DFT results

- Sr4Ag4AsPBi2 [P3m1], 2 + 2 superlattice: GGA-PBEsol reflectivity at 589 nm 55.25 %, refractive index at a wavelength of 589 nm 5.092, Im(ñ) at 589 nm 2.899, refractive index at a wavelength of 193 nm 1.275, Im(ñ) at 193 nm 1.871
- quaternary Heusler MnFeCoGa [F-43m], 1/1 superlattice: MS-PBEl (remark: doubtful) volume per atom 12 Å³/atom
- hafnium indium nitride HfInN<sub>2</sub> [P4/nmm], 4/4 superlattice: r²SCAN D<sub>calc</sub> 10.86 g/cm^3, average nearest-neighbor distance 2.256 Å, a-axis length 3.233 Å, unit cell dimension c 18.80 Å, mean interatomic distance between hafnium and its 6 nearest neighbouring atoms 2.281 Å, mean interatomic distance between indium and its 6 nearest neighbouring atoms 2.337 Å
- Pd<sub>2</sub>In<sub>3</sub> intermetallic [P-3m1]: GGA-PBEsol volume per atom 20 Å³/atom